Computed values

| formula | space group | system | method | remark | result |
|---|---|---|---|---|---|
| ilmenite-type zinc metastannate | - | Sn-site Mg, 1 in 8 | BEEF-vdW | - | net magnetic moment of the simulation cell (spin only) 1.999 μB; maximum spin magnetic moment on a single atom 0.170 μB |
| NiVO4(110) | C2/c, #15 | 13.6 Å film | r²SCAN | - | surface energy 0.79 J/m2 |
| tetragonal zircon BVO | - | Bi-site Si, 1 in 6 | SCAN | doubtful: it includes the strain energy of another functional's geometry | substitution energy -1.00 eV |
| RbMgSbBr6 | P312, #149 | Br-site Te, 16.7% Te | PBEsol+D3(BJ) | doubtful: the k-mesh, or the interpolation on it, may be too coarse | net magnetic moment of the simulation cell (spin only) 0.499 μB; maximum spin magnetic moment on a single atom 0.164 μB |